## α-quartz SiO2(0001) with 9.7 geminal silanols per nm², etch step (*O)Si(OH)3 + HCOOH(g) → *OH + Si(OCHO)(OH)3(g) (HCOOH breaking the last Si-O back bond; once the site has reacted with 1 H2O), 1.44 nm² cell
ωB97M-V//r2SCAN+rVV10 results
remark: r2SCAN+rVV10 missed its lab check on barriers
barrier height measured from the adsorbed state: 2.09 eV
transition-state energy relative to the separated reactants: 1.40 eV
reverse reaction barrier with the products still adsorbed: 1.55 eV

## amorphous HfO2 with 6.7 OH/nm², reaction O-H* + MoO2Cl2 → O-MoO2Cl* + HCl, 1.19 nm² periodic slab model
optB88-vdW//r2SCAN+rVV10 results
remark: r2SCAN+rVV10 missed its lab check on barriers; a lower path may exist; one patch of a glass that a learned potential made
barrier height measured from the adsorbed state: 0.73 eV
transition-state energy relative to the separated reactants: -0.97 eV

## Cl-covered Si(001)-2×1, reaction PH3(g) + Cl* → PH2* + HCl(g) (exchange with a surface group; the two bonds swap partners) at a surface Si atom, 2.36 nm² cell
HSE06-D3(BJ)//r2SCAN+rVV10 results
remark: not checked against measurements
ΔE‡ (from the adsorbed state): 0.88 eV
transition-state energy relative to the separated reactants: 0.71 eV
Ea,rev (from an intermediate): 0.12 eV

## Si0.5Ge0.5(100)-(2×1), with one F on each dimer atom, etch step (*Ge)2(*GeF)SiF + HF(g) → (*Ge)2SiF2 + *GeHF (HF breaking the Si-Ge dimer bond), at a site where one Si atom starts bonded to F at 1.59, Ge at 2.38, Ge at 2.39, Ge at 2.46 Å, 1.22 nm² cell
rev-vdW-DF2//r2SCAN+rVV10 results
remark: r2SCAN+rVV10 missed its lab check on barriers; one random arrangement of the alloy
barrier height measured from the adsorbed state: 1.20 eV
transition-state energy relative to the separated reactants: 0.85 eV
reverse barrier: 2.34 eV